1. methylated amorphous SiO2 with 2.8 Si-CH3/nm² and 1.4 OH/nm² (model of SiOCH), reaction O-H* + RuCpEt(CO)2 → O-RuEt(CO)2* + CpH (RuCpEt(CO)2 = dicarbonyl(cyclopentadienyl)(ethyl)ruthenium), 1.45 nm² cell, gas at 10 Pa: transition-state theory on rev-vdW-DF2//r²SCAN+rVV10 (remark: this method missed its lab check on sticking probabilities; one patch of a glass that a learned potential made; the slab may have a lower form) Ea(from adsorbed state, 250 °C) in the Arrhenius rate law 1.17 eV, log10 k_fwd (k_fwd in s⁻¹, adsorbed reactant) at 250 °C 1.6, log10 of the back-reaction rate constant in s⁻¹ at 250 °C 10.4, decadic logarithm of the reaction probability per incident molecule at 250 °C -11.8
2. Ru(0001)-(2×2)-O (0.25 ML, hcp sites), reaction H2 → H* + H* (on the surface's metal atoms), 1.01 nm² cell, gas at 10 Pa: transition-state theory on optB88-vdW//r²SCAN+rVV10 (remark: r2SCAN+rVV10 missed its lab check on barriers) Ea(from adsorbed state, 250 °C) in the Arrhenius rate law 0.08 eV, log10 k_fwd (k_fwd in s⁻¹, adsorbed reactant) at 250 °C 12.1, log10 of the back-reaction rate constant in s⁻¹ at 250 °C 11.5, decadic logarithm of the reaction probability per incident molecule at 250 °C 0.0
3. bare TiN(100) surface, reaction EtOH → C2H5O* + H* (by C-H scission, on the surface's metal atoms; EtOH = ethanol), 1.16 nm² cell, gas at 10 Pa: transition-state theory on optB88-vdW//r²SCAN+rVV10 (remark: r2SCAN+rVV10 missed its lab check on sticking probabilities; with estimated vibrations) Ea(from adsorbed state, 250 °C) in the Arrhenius rate law 1.64 eV, log10 k_fwd (k_fwd in s⁻¹, adsorbed reactant) at 250 °C -3.2, log10 of the back-reaction rate constant in s⁻¹ at 250 °C 2.2, decadic logarithm of the reaction probability per incident molecule at 250 °C -12.6
4. clean W(110), reaction Hf(MeCp)2Me(OMe) → C14H19HfO* + H* (by C-H scission; Hf(MeCp)2Me(OMe) = methoxo(methyl)bis(methylcyclopentadienyl)hafnium) at a full inhibitor layer of butanal (bound by butanal → C4H7O* + ½ H2; 4.0 per nm²), less one molecule per cell,, 1.48 nm² cell, gas at 10 Pa: transition-state theory on r²SCAN+rVV10 (remark: not checked against measurements; with estimated vibrations) Ea(from adsorbed state, 250 °C) in the Arrhenius rate law 0.93 eV, lg(A/s⁻¹) for the forward reaction of the adsorbed reactant, T = 250 °C 10.7, log10 k_fwd (k_fwd in s⁻¹, adsorbed reactant) at 250 °C 1.8, log10 of the back-reaction rate constant in s⁻¹ at 250 °C 6.2, decadic logarithm of the reaction probability per incident molecule at 250 °C -7.3
5. amorphous Si3N4 at coverages of 4.3 NH2/nm² and 4.3 NH/nm² after conversion of one N-H* site to N-WCl4* by WCl5 with release of HCl, reaction WCl4* + H2 → WHCl3* + HCl, 1.16 nm² cell, gas at 10 Pa: transition-state theory on HSE06-D3(BJ)//r²SCAN+rVV10 (remark: not checked against measurements; its edge-sharing tetrahedra may be unusually reactive; one patch of a glass that a learned potential made; the slab has a lower form) Ea(from adsorbed state, 250 °C) in the Arrhenius rate law 1.21 eV, log10 k_fwd (k_fwd in s⁻¹, adsorbed reactant) at 250 °C -1.2, log10 of the back-reaction rate constant in s⁻¹ at 250 °C 7.2, Arrhenius activation energy of the gaseous product's desorption step, 250 °C 0.43 eV, log10 of the first-order rate constant for desorption of the gaseous product in s⁻¹ at 250 °C 10.9, decadic logarithm of the reaction probability per incident molecule at 250 °C -14.4
6. clean Cu(111), reaction [C4H9O3P]H* + Hf(NEtMe)4 → [C4H9O3P]Hf(NEtMe)3* + HNEtMe (Hf(NEtMe)4 = tetrakis(ethylmethylamido)hafnium) at a full inhibitor layer of butylphosphonic acid (bound by BuPO3H2 → PC4H10O3* + ½ H2; 5.4 per nm²), less one molecule per cell,, 1.48 nm² cell, gas at 10 Pa: transition-state theory on r²SCAN+rVV10 (remark: not checked against measurements; an unconfirmed saddle; the reference layer relaxed to a lower form; with estimated vibrations) Ea(from adsorbed state, 250 °C) in the Arrhenius rate law 1.44 eV, lg(A/s⁻¹) for the forward reaction of the adsorbed reactant, T = 250 °C 10.9, log10 k_fwd (k_fwd in s⁻¹, adsorbed reactant) at 250 °C -3.0, decadic logarithm of the reaction probability per incident molecule at 250 °C -18.5
7. OH-terminated amorphous Al2O3 (7.2 OH nm⁻²), reaction O-H* + MoO2Cl2 → O-MoO2Cl* + HCl at a full inhibitor layer of tris(dimethylamino)(methyl)silane (bound by SiMe(NMe2)3 + H* → SiC5H15N2* + C2H7N; 1.8 per nm²), less one molecule per cell,, 1.11 nm² cell, gas at 10 Pa: transition-state theory on HSE06-D3(BJ)//r²SCAN+rVV10 (remark: not checked against measurements; one patch of a glass that a learned potential made; other bonds change too; the slab has a lower form; with estimated vibrations) Ea(from adsorbed state, 400 °C) in the Arrhenius rate law 0.48 eV, log10 k_fwd (k_fwd in s⁻¹, adsorbed reactant) at 400 °C 9.6, log10 of the back-reaction rate constant in s⁻¹ at 400 °C 8.7, Arrhenius activation energy of the gaseous product's desorption step, 400 °C 0.67 eV, log10 of the first-order rate constant for desorption of the gaseous product in s⁻¹ at 400 °C 10.6, decadic logarithm of the reaction probability per incident molecule at 400 °C 0.0
8. OH-terminated amorphous HfO2 (6.7 OH nm⁻²), reaction O-H* + Hf(MeCp)2Me(OMe) → O-Hf(MeCp)2Me* + MeOH (Hf(MeCp)2Me(OMe) = methoxo(methyl)bis(methylcyclopentadienyl)hafnium) at a full inhibitor layer of bis(dimethylamino)dimethylsilane (bound by SiMe2(NMe2)2 + H* → SiC4H12N* + C2H7N; 1.7 per nm²), 1.19 nm² cell, gas at 10 Pa: transition-state theory on r²SCAN+rVV10 (remark: not checked against measurements; a surface atom is drawn up, over an unknown barrier; from a constrained structure, not a true saddle; one patch of a glass that a learned potential made; with estimated vibrations) Ea(from adsorbed state, 250 °C) in the Arrhenius rate law 1.89 eV, lg(A/s⁻¹) for the forward reaction of the adsorbed reactant, T = 250 °C 10.8, log10 k_fwd (k_fwd in s⁻¹, adsorbed reactant) at 250 °C -7.4, decadic logarithm of the reaction probability per incident molecule at 250 °C -20.6
9. bare Mo(110), reaction Hf(NMe2)4 → C8H23HfN4* + H* (by C-H scission; Hf(NMe2)4 = tetrakis(dimethylamido)hafnium) at a full inhibitor layer of butanethiol (bound by BuSH → C4H9S* + ½ H2; 5.9 per nm²), 1.54 nm² cell, gas at 10 Pa: transition-state theory on optB88-vdW//r²SCAN+rVV10 (remark: not checked against measurements; from a constrained structure, not a true saddle; the inhibitors move aside, over an unknown barrier; with estimated vibrations) Ea(from adsorbed state, 250 °C) in the Arrhenius rate law 6.28 eV, log10 k_fwd (k_fwd in s⁻¹, adsorbed reactant) at 250 °C -51.4, decadic logarithm of the reaction probability per incident molecule at 250 °C -63.8
10. Cu2O(100) with 5.6 bridging OH/nm² (model of native copper oxide), reaction [C2H3O2]* + MoCl5 → Cl* + [C2H3O2]MoCl4* at a full inhibitor layer of acetic acid (bound by AcOH + OH* → C2H3O2* + H2O; 5.6 per nm²), 1.43 nm² cell, gas at 10 Pa: transition-state theory on rev-vdW-DF2//r²SCAN+rVV10 (remark: not checked against measurements; from a constrained structure, not a true saddle; its electronic state is in doubt; the top may be a constrained point on the way into the layer; with estimated vibrations) Ea(from adsorbed state, 400 °C) in the Arrhenius rate law 0.67 eV, log10 k_fwd (k_fwd in s⁻¹, adsorbed reactant) at 400 °C 7.5, log10 of the back-reaction rate constant in s⁻¹ at 400 °C 9.2, log10 of the forward rate per site in s⁻¹ at 400 °C, ignoring the reverse reaction -0.7